PET-MAD-S 1.6 (machine-learned potential) predicts that tetragonal BeHgSn2As4 [I-4] has an E_f of -0.14 eV atom⁻¹.
MACE-MPA-0+D3(BJ) (machine-learned potential) gives rhombohedral Ca3SiN3 [R-3] an E_f of -1.27 eV atom⁻¹.
MS-B86bl gives tetragonal In2AlS4 [I-4] an E_f of -0.59 eV atom⁻¹.
rev-vdW-DF2 predicts that orthorhombic BiNO2F6 [Cmmm] has an E_f of -1.39 eV atom⁻¹.
r2SCAN predicts that tetragonal CaGe4O4 [I41/amd] (remark: doubtful: two programs disagree under PBEsol) has an E_f of -0.81 eV atom⁻¹.
RPA@PBEsol gives cubic MnIrCoGe [F-43m] (remark: doubtful: it includes the strain energy of another functional's geometry) an E_f of -0.29 eV atom⁻¹.
PBEsol gives rhombohedral MgHg2Zn2Te5 [R3m] (R3m site ordering, fraction of unlike pairs = 29%) an E_f of -0.35 eV atom⁻¹.
AM05 gives BAl6P6Sb [R3m] (remark: doubtful: it includes the strain energy of another functional's geometry) an E_f of -0.28 eV atom⁻¹.
LAK gives hexagonal MgSc2N [P63/mmc] (remark: doubtful: it includes the strain energy of another functional's geometry) an E_f of -1.00 eV atom⁻¹.
SevenNet-l3i5+D3(BJ) (machine-learned potential) gives Sn2SSe3 [C2/m] (C2/m order with 39% unlike pairs) an E_f of -0.29 eV atom⁻¹.
OFR2 gives tetragonal ZrAg3 [P4/nmm] (remark: doubtful: it includes the strain energy of another functional's geometry) an E_f of -0.02 eV atom⁻¹.
LDA gives tetragonal Ti4CoPt [P4/mmm] (remark: doubtful: it includes the strain energy of another functional's geometry) an E_f of -0.48 eV atom⁻¹.
PBEsol predicts that tetragonal MnPt7 [I4/mmm] has an E_f of -0.16 eV atom⁻¹.
RPA@PBEsol gives cubic Co4N [Pm-3m] (remark: doubtful: it includes the strain energy of another functional's geometry) an E_f of 0.11 eV atom⁻¹.
r²SCAN+rVV10 predicts that monoclinic TlZnI3 [C2/m] has an E_f of -0.91 eV atom⁻¹.
HSE06 gives monoclinic Ag2CdSiSe2Te2 [C2] an E_f of -0.37 eV atom⁻¹.
LDA gives orthorhombic Nb4MnRu [Pmmn] (remark: doubtful: it includes the strain energy of another functional's geometry) an E_f of -0.08 eV atom⁻¹.
LDA predicts that Cd3CaO4 [Cmmm] (remark: doubtful: it includes the strain energy of another functional's geometry) has an E_f of -1.77 eV atom⁻¹.
PBEsol gives CaYLi2In2 [P-3m1] an E_f of -0.36 eV atom⁻¹.
LDA gives monoclinic CdClI [C2/m] (remark: doubtful: it includes the strain energy of another functional's geometry) an E_f of -1.05 eV atom⁻¹.
PET-OMAD-S (machine-learned potential) gives hexagonal C3Si3N8 [P-6] an E_f of -0.26 eV atom⁻¹.
optPBE-vdW gives hexagonal ScMnGe [P-62m] an E_f of -0.56 eV atom⁻¹.
PET-OMAD-S (machine-learned potential) gives triclinic Mg3PbZn2S6 [P1] an E_f of -1.01 eV atom⁻¹.
r2SCAN gives tetragonal Ti8MoWCo6 [I4/mmm] (remark: doubtful: a missing or small moment may come from starting with too little spin, or none) an E_f of -0.22 eV atom⁻¹.